HSE06 run on Ga vacancy with added 3 H near the interface of pseudomorphic Al0.25Ga0.75N on GaN(0001), 4.2 Å into the Al0.25Ga0.75N from interface 1, the Ga face, (0001), of GaN against Al0.25Ga0.75N (remark: one site in one model; not checked against measurements) finished: passivation reaction energy (negative if exothermic) exchanging atoms with H2 molecules (Fermi level at mid-gap of GaN) = -7.18 eV